r²SCAN+U shifted to the HSE06 gap predicts that rhombohedral La2CoMnO6 has a computed onset above band gap of 0.58 eV, an onset of direct absorption at 10 per μm of 3.06 eV, a direct absorption at 589 nm of 0.00 per μm and an efficiency of an ideal solar cell 0.5 μm thick by direct absorption of 3.4 %.